Computed values

When a sheet of AlNbAs2I2 is calculated with HSE06@PBE (remark: doubtful), the conduction band minimum below the vacuum level is 4.81 eV.
When rhombohedral AlBN2 (R3m) (-0.5% [0001] uniaxial strain) is calculated with DFT (PBEsol), the average Poisson strain is 0.084 %.
We ran LAK on ZrPd4Te5Se5 (P3m1) and found that its computed band gap is 0.00 eV.
We ran DFT (r2SCAN) on tetragonal Ba2MnHgS4 (P4/mmm) and found that its N(E) within ~0.2 eV of EF is 0.211 states/eV per atom, its near-EF spin polarization is -70.30 % and its largest on-site spin moment is 3.936 Bohr magnetons.